Calculated properties

r²SCAN predicts that the (11-20) surface of LaMg4Cu (P-62m) has a H adsorption energy (r2SCAN) of -0.82 eV, a S adsorption energy (r2SCAN) of -3.42 eV and an E_ads(H) − E_ads(S) (r2SCAN) of 2.60 eV.